O vacancy with added H and F near the interface of SiO2 on the polar faces of 4H-SiC, depth 0.9 Å from interface 1 into amorphous SiO2, 4H-SiC Si face (0001) / HISS (remark: one site in one model; a metastable level in HSE06; its depth differs with its charge; the same calculation in HSE06 missed its lab check) / (+1/0) charge transition level above the VBM of 4H-SiC: 0.42 eV